Rb2NaAsF6 [Fm-3m, No. 225]; PET-MAD-S 1.6 (machine-learned potential); formation energy: -2.72 eV per atom
NbRuIrCu [Pmmm, No. 47]; DFT-PBEsol; formation energy: -0.22 eV per atom
Ba2Ga2Al2Se5S3 [P1]; DFT-r2SCAN; formation energy: -1.47 eV per atom
Cs2K3NaH4F2 [C2, No. 5]; DFT-HSE06 (remark: doubtful: it includes the strain energy of another functional's geometry); formation energy: -1.01 eV per atom
TaFeAuAl [F-43m, No. 216]; DFT (LDA) (remark: not the ground state); formation energy: -0.10 eV per atom
Pt4Pd3In [I4/mmm, No. 139]; DFT-HSE06; formation energy: -0.30 eV per atom
NbRuMo4 [Cmm2, No. 35]; PET-OMAD-S (machine-learned potential); formation energy: 0.06 eV per atom
Sc2CuAl [Amm2, No. 38]; DFT-HSE06; formation energy: -0.34 eV per atom